DFT results

Within HISS, an O vacancy with added F near the interface of amorphous HfO2 on amorphous SiO2 (1.2 Å into the amorphous HfO2 from interface 1) (remark: one site in one model; shallow levels aren't counted; includes a wider rearrangement of the stack) is found to have a stable charge across the gap of amorphous HfO2 of 1 e.